{"compound": "antipolar orthorhombic (Pbca) ZrO2 with Sc on 3.12% of the cation sites and Ta on 3.12% of the cation sites", "system": "stress-free, one quasi-random Zr30ScTaO64 cell", "method": "DFT (LDA)", "remark": "not checked against measurements", "shortest edge of the pseudocubic cell [Å]": 4.979, "middle edge of the pseudocubic cell [Å]": 5.024, "longest edge of the pseudocubic cell [Å]": 5.203}
{"compound": "antipolar o-phase of HfO2 with space group P 2_1/b 2_1/c 2_1/a (Pbca)", "system": "film constrained in plane to the (111) net of the polar phase, biaxially strained by -1%, in its own energetically favored orientation", "method": "DFT (r2SCAN)", "remark": "not checked against measurements", "shortest edge of the pseudocubic cell [Å]": 4.994, "middle edge of the pseudocubic cell [Å]": 5.044, "longest edge of the pseudocubic cell [Å]": 5.215}
{"compound": "monoclinic Hf0.75Zr0.25O2 (P21/c) with uncompensated O vacancies on 3.12% of O sites", "system": "fully relaxed, single Hf24Zr8O62 SQS", "method": "hybrid DFT (HSE06)", "remark": "not checked against measurements", "shortest edge of the pseudocubic cell [Å]": 5.128, "middle edge of the pseudocubic cell [Å]": 5.180, "longest edge of the pseudocubic cell [Å]": 5.294}
{"compound": "Si:HfO2, monoclinic P21/c, with Si on 3.12% of cation sites and uncompensated V_O on 1.56% of O sites", "system": "fully relaxed, single Hf31SiO63 SQS", "method": "DFT (LDA)", "remark": "not checked against measurements", "shortest edge of the pseudocubic cell [Å]": 5.061, "middle edge of the pseudocubic cell [Å]": 5.123, "longest edge of the pseudocubic cell [Å]": 5.234}
{"compound": "t-phase (P42/nmc) HfO2 with Y dopants on 6.25% of cation sites and both compensating (1.56%) and uncompensated (1.56%) vacancies on the O sublattice", "system": "fully relaxed, single Hf30Y2O62 SQS", "method": "DFT (LDA)", "remark": "not checked against measurements; the tetragonal cell is distorted, and is tetragonal only on average", "shortest edge of the pseudocubic cell [Å]": 5.030, "middle edge of the pseudocubic cell [Å]": 5.034, "longest edge of the pseudocubic cell [Å]": 5.097}
{"compound": "monoclinic (P21/c) Hf0.5Zr0.5O2 with La on 3.12% of the cation sites and F on 1.56% of the anion sites", "system": "stress-free, one quasi-random Zr16Hf15LaO63F cell", "method": "DFT (r2SCAN)", "remark": "not checked against measurements", "shortest edge of the pseudocubic cell [Å]": 5.159, "middle edge of the pseudocubic cell [Å]": 5.220, "longest edge of the pseudocubic cell [Å]": 5.330}
{"compound": "antipolar orthorhombic (Pbca) HfO2 with Al on 12.5% of the cation sites and compensating vacancies on 3.12% of the O sites, with the dopants filling adjacent cation planes in turn, normal to the polar phase's a axis", "system": "variable-cell relaxation to zero stress, Hf28Al4O62 supercell", "method": "r2SCAN+rVV10", "remark": "not checked against measurements", "shortest edge of the pseudocubic cell [Å]": 4.975, "middle edge of the pseudocubic cell [Å]": 4.996, "longest edge of the pseudocubic cell [Å]": 5.175}
{"compound": "tetragonal (P42/nmc) ZrO2 with Gd on 6.25% of the cation sites and compensating vacancies on 1.56% of the O sites", "system": "clamped to the polar phase's (001) plane at -1% biaxial strain, in its own lowest orientation, one quasi-random Zr30Gd2O63 cell", "method": "DFT (PBEsol)", "remark": "not checked against measurements", "shortest edge of the pseudocubic cell [Å]": 5.026, "middle edge of the pseudocubic cell [Å]": 5.107, "longest edge of the pseudocubic cell [Å]": 5.210}
{"compound": "monoclinic (P21/c) ZrO2 with Gd on 6.25% of the cation sites and Nb on 6.25% of the cation sites", "system": "stress-free, one quasi-random Zr28Gd2Nb2O64 cell", "method": "hybrid DFT (HSE06)", "remark": "not checked against measurements", "shortest edge of the pseudocubic cell [Å]": 5.161, "middle edge of the pseudocubic cell [Å]": 5.207, "longest edge of the pseudocubic cell [Å]": 5.340}
{"compound": "m-phase HfO2 (P21/c) containing lanthanum at 12.5% and tungsten at 6.25% of all cations", "system": "fully relaxed, single Hf26La4W2O64 SQS", "method": "r2SCAN+rVV10", "remark": "not checked against measurements; the monoclinic phase is strongly distorted", "shortest edge of the pseudocubic cell [Å]": 5.129, "middle edge of the pseudocubic cell [Å]": 5.196, "longest edge of the pseudocubic cell [Å]": 5.467}
{"compound": "ZrO2 in the tetragonal P42/nmc phase with 6.25% barium and 6.25% molybdenum substitution on the cation sublattice", "system": "fully relaxed, single Zr28Ba2Mo2O64 SQS", "method": "hybrid DFT (HSE06)", "remark": "not checked against measurements; the tetragonal cell is distorted, and is tetragonal only on average", "shortest edge of the pseudocubic cell [Å]": 5.139, "middle edge of the pseudocubic cell [Å]": 5.166, "longest edge of the pseudocubic cell [Å]": 5.253}
{"compound": "monoclinic (P21/c) ZrO2 with Co on 3.12% of the cation sites and compensating vacancies on 1.56% of the O sites", "system": "stress-free, one quasi-random Zr31CoO63 cell", "method": "DFT (LDA)", "remark": "not checked against measurements", "shortest edge of the pseudocubic cell [Å]": 5.090, "middle edge of the pseudocubic cell [Å]": 5.167, "longest edge of the pseudocubic cell [Å]": 5.244}
{"compound": "P21/c monoclinic phase of ZrO2 with Cr dopants at 6.25% of cation sites and charge-neutralizing O vacancies at 1.56% of sites", "system": "fully relaxed, single Zr30Cr2O63 SQS", "method": "DFT (r2SCAN)", "remark": "not checked against measurements", "shortest edge of the pseudocubic cell [Å]": 5.149, "middle edge of the pseudocubic cell [Å]": 5.189, "longest edge of the pseudocubic cell [Å]": 5.340}
{"compound": "La-substituted Pbca Hf0.5Zr0.5O2 (antipolar orthorhombic), La/(all cations) = 6.25%, compensating O vacancy site fraction = 1.56%", "system": "lattice-matched to the polar phase's (001) plane under +2% biaxial strain, own minimum-energy orientation, cation disorder from a single Hf15Zr15La2O63 SQS", "method": "DFT (LDA)", "remark": "not checked against measurements", "shortest edge of the pseudocubic cell [Å]": 4.919, "middle edge of the pseudocubic cell [Å]": 5.123, "longest edge of the pseudocubic cell [Å]": 5.330}
{"compound": "(Y, Ta):ZrO2, antipolar orthorhombic Pbca, Y/(all cations) = 6.25%, Ta/(all cations) = 6.25%", "system": "lattice-matched to the polar phase's (001) plane under +2% biaxial strain, own minimum-energy orientation, cation disorder from a single Zr28Y2Ta2O64 SQS", "method": "DFT (PBEsol)", "remark": "not checked against measurements", "shortest edge of the pseudocubic cell [Å]": 4.948, "middle edge of the pseudocubic cell [Å]": 5.160, "longest edge of the pseudocubic cell [Å]": 5.366}
{"compound": "tetragonal (P42/nmc) Hf0.5Zr0.5O2 with Y on 3.12% of the cation sites and Ta on 3.12% of the cation sites", "system": "stress-free, one quasi-random Hf15Zr15YTaO64 cell", "method": "r2SCAN+rVV10", "remark": "not checked against measurements", "shortest edge of the pseudocubic cell [Å]": 5.067, "middle edge of the pseudocubic cell [Å]": 5.071, "longest edge of the pseudocubic cell [Å]": 5.196}
{"compound": "P21/c monoclinic phase of ZrO2 with Mg dopants at 6.25% of cation sites and charge-neutralizing O vacancies at 3.12% of sites", "system": "lattice-matched to the polar phase's (111) plane under +2% biaxial strain, own minimum-energy orientation, cation disorder from a single Zr30Mg2O62 SQS", "method": "DFT (PBEsol)", "remark": "not checked against measurements", "shortest edge of the pseudocubic cell [Å]": 4.970, "middle edge of the pseudocubic cell [Å]": 5.138, "longest edge of the pseudocubic cell [Å]": 5.305}
{"compound": "P21/c monoclinic phase of Hf0.5Zr0.5O2 with Sr dopants at 6.25% of cation sites and charge-neutralizing O vacancies at 3.12% of sites", "system": "lattice-matched to the polar phase's (111) plane under +2% biaxial strain, own minimum-energy orientation, cation disorder from a single Hf15Zr15Sr2O62 SQS", "method": "DFT (PBEsol)", "remark": "not checked against measurements", "shortest edge of the pseudocubic cell [Å]": 4.970, "middle edge of the pseudocubic cell [Å]": 5.147, "longest edge of the pseudocubic cell [Å]": 5.332}
{"compound": "substoichiometric antipolar Pbca HfO2 missing 1.56% of its oxygen atoms, with the vacancies uncompensated", "system": "variable-cell relaxation to zero stress, Hf32O63 supercell", "method": "DFT (LDA)", "remark": "not checked against measurements", "shortest edge of the pseudocubic cell [Å]": 4.947, "middle edge of the pseudocubic cell [Å]": 4.992, "longest edge of the pseudocubic cell [Å]": 5.176}
{"compound": "monoclinic (P21/c) ZrO2 with uncompensated vacancies on 3.12% of the O sites", "system": "clamped to the polar phase's (001) plane at -2% biaxial strain, in its own lowest orientation, Zr32O62 cell", "method": "r2SCAN+rVV10", "remark": "not checked against measurements", "shortest edge of the pseudocubic cell [Å]": 4.962, "middle edge of the pseudocubic cell [Å]": 5.163, "longest edge of the pseudocubic cell [Å]": 5.349}
{"compound": "tetragonal (P42/nmc) HfO2 with Al on 6.25% of the cation sites and compensating vacancies on 1.56% of the O sites", "system": "clamped to the polar phase's (111) plane at +1% biaxial strain, in its own lowest orientation, one quasi-random Hf30Al2O63 cell", "method": "DFT (r2SCAN)", "remark": "not checked against measurements; the tetragonal cell is distorted, and is tetragonal only on average", "shortest edge of the pseudocubic cell [Å]": 5.062, "middle edge of the pseudocubic cell [Å]": 5.073, "longest edge of the pseudocubic cell [Å]": 5.235}
{"compound": "P21/c monoclinic phase of Hf0.5Zr0.5O2 with Ga dopants at 6.25% of cation sites and charge-neutralizing O vacancies at 1.56% of sites", "system": "lattice-matched to the polar phase's (001) plane under +3% biaxial strain, own minimum-energy orientation, cation disorder from a single Hf15Zr15Ga2O63 SQS", "method": "r2SCAN+rVV10", "remark": "not checked against measurements", "shortest edge of the pseudocubic cell [Å]": 5.087, "middle edge of the pseudocubic cell [Å]": 5.178, "longest edge of the pseudocubic cell [Å]": 5.401}
{"compound": "monoclinic (P21/c) Hf0.5Zr0.5O2 with Cr on 12.5% of the cation sites and compensating vacancies on 3.12% of the O sites", "system": "stress-free, one quasi-random Hf14Zr14Cr4O62 cell", "method": "r2SCAN+rVV10", "remark": "not checked against measurements", "shortest edge of the pseudocubic cell [Å]": 5.066, "middle edge of the pseudocubic cell [Å]": 5.184, "longest edge of the pseudocubic cell [Å]": 5.217}
{"compound": "P21/c monoclinic phase of Hf0.5Zr0.5O2 with Mn dopants at 6.25% of cation sites and charge-neutralizing O vacancies at 3.12% of sites", "system": "fully relaxed, single Hf15Zr15Mn2O62 SQS", "method": "r2SCAN+rVV10", "remark": "not checked against measurements", "shortest edge of the pseudocubic cell [Å]": 5.119, "middle edge of the pseudocubic cell [Å]": 5.195, "longest edge of the pseudocubic cell [Å]": 5.284}
{"compound": "tetragonal (P42/nmc) HfO2 with Lu on 12.5% of the cation sites and Nb on 12.5% of the cation sites", "system": "stress-free, one quasi-random Hf24Lu4Nb4O64 cell", "method": "DFT (PBEsol)", "remark": "not checked against measurements", "shortest edge of the pseudocubic cell [Å]": 5.065, "middle edge of the pseudocubic cell [Å]": 5.082, "longest edge of the pseudocubic cell [Å]": 5.159}
{"compound": "antipolar orthorhombic (Pbca) HfO2 with Ti on 9.38% of the cation sites", "system": "stress-free, one quasi-random Hf29Ti3O64 cell", "method": "DFT (r2SCAN)", "remark": "not checked against measurements", "shortest edge of the pseudocubic cell [Å]": 4.977, "middle edge of the pseudocubic cell [Å]": 5.041, "longest edge of the pseudocubic cell [Å]": 5.206}
{"compound": "Hf0.5Zr0.5O2:Sn (6.25 cat%) in the monoclinic P21/c phase", "system": "lattice-matched to the polar phase's (111) plane under 0% biaxial strain, own minimum-energy orientation, cation disorder from a single Hf15Zr15Sn2O64 SQS", "method": "DFT (PBEsol)", "remark": "not checked against measurements; the monoclinic phase is strongly distorted", "shortest edge of the pseudocubic cell [Å]": 5.065, "middle edge of the pseudocubic cell [Å]": 5.175, "longest edge of the pseudocubic cell [Å]": 5.397}
{"compound": "P42/nmc tetragonal HfO2:(Sc,F), Sc on 12.5% of cation sites, F on 6.25% of anion sites", "system": "fully relaxed, single Hf28Sc4O60F4 SQS", "method": "hybrid DFT (HSE06)", "remark": "not checked against measurements; the tetragonal cell is distorted, and is tetragonal only on average", "shortest edge of the pseudocubic cell [Å]": 5.064, "middle edge of the pseudocubic cell [Å]": 5.094, "longest edge of the pseudocubic cell [Å]": 5.195}
{"compound": "Mg-substituted Pbca Hf0.5Zr0.5O2 (antipolar orthorhombic), Mg/(all cations) = 3.12%, compensating O vacancy site fraction = 1.56%", "system": "lattice-matched to the polar phase's (001) plane under -1% biaxial strain, own minimum-energy orientation, cation disorder from a single Zr16Hf15MgO63 SQS", "method": "DFT (r2SCAN)", "remark": "not checked against measurements", "shortest edge of the pseudocubic cell [Å]": 4.999, "middle edge of the pseudocubic cell [Å]": 5.113, "longest edge of the pseudocubic cell [Å]": 5.205}
{"compound": "m-phase HfO2 (P21/c) containing yttrium at 6.25% and niobium at 6.25% of all cations", "system": "lattice-matched to the polar phase's (001) plane under -2% biaxial strain, own minimum-energy orientation, cation disorder from a single Hf28Y2Nb2O64 SQS", "method": "r2SCAN+rVV10", "remark": "not checked against measurements", "shortest edge of the pseudocubic cell [Å]": 4.930, "middle edge of the pseudocubic cell [Å]": 5.135, "longest edge of the pseudocubic cell [Å]": 5.340}
{"compound": "polar orthorhombic (Pca21) ZrO2", "system": "clamped to the polar phase's (111) plane at -1% biaxial strain, in its own lowest orientation", "method": "DFT (r2SCAN)", "remark": "not checked against measurements", "shortest edge of the pseudocubic cell [Å]": 5.060, "middle edge of the pseudocubic cell [Å]": 5.074, "longest edge of the pseudocubic cell [Å]": 5.262}
{"compound": "(Gd, Nb):HfO2, antipolar orthorhombic Pbca, Gd/(all cations) = 12.5%, Nb/(all cations) = 12.5%", "system": "fully relaxed, single Hf24Gd4Nb4O64 SQS", "method": "DFT (LDA)", "remark": "not checked against measurements", "shortest edge of the pseudocubic cell [Å]": 4.980, "middle edge of the pseudocubic cell [Å]": 5.034, "longest edge of the pseudocubic cell [Å]": 5.197}